Calculations on Sn2GeC9 (P3m1) with PBEsol yield a volume of 9.5 Å³/atom.
Calculations on monoclinic BaSrSb2As2 (Pm) with TM (remark: doubtful) yield a density of states within about 0.2 eV of the Fermi level of 0.289 states/eV per atom.